formula  symmetry  functional  worst-axis ρ0λ [×10⁻¹⁶ Ω m²]
In₅AuSr₂  #63  r2SCAN meta-GGA  39.5
Mg₆LaGe₂  #123  r2SCAN meta-GGA  26.0
Rh₂Fe  #141  r2SCAN meta-GGA  21.7
Zn₂Mg₁₀Ba  #69  r2SCAN meta-GGA  25.9